HSE06 hybrid DFT run on regular Ga–O bond near the a-SiO2/β-Ga2O3(-201) interface, 0.0 Å into the β-Ga2O3 from interface 1, total charge 0, reaction: Ga-O + HCl → Ga-Cl + H-O (remark: one path at one site in one model; the bonds that change differ from those named; not checked against measurements) finished: energy change from the isolated neutral site and gaseous HCl to the initial state = 0.69 eV, energy at the top of the minimum-energy path relative to the unreacted neutral site and isolated HCl = 2.08 eV, final-state energy relative to the isolated neutral site and gas-phase HCl = 0.46 eV